Within r²SCAN, Al on La's site next to Y on La's site in hexagonal La2O3 [P-3m1] (charge 0) (remark: such values missed their lab check, which had only other elements) is found to have an initial-state La 3d BE shift vs. pristine bulk (one atom, 3.2 Å from defect center) of 0.12 eV, an initial-state La 3d BE shift vs. pristine bulk (one atom, 3.3 Å from defect center) of 0.05 eV, an initial-state La 3d BE shift vs. pristine bulk (one atom, 4.4 Å from defect center) of 0.20 eV, an initial-state La 3d BE shift vs. pristine bulk (one atom, 4.5 Å from defect center) of 0.16 eV, an initial-state La 3d BE shift vs. pristine bulk (one atom, 5.0 Å from defect center) of -0.19 eV and an initial-state La 3d BE shift vs. pristine bulk (one atom, 5.3 Å from defect center) of 0.18 eV.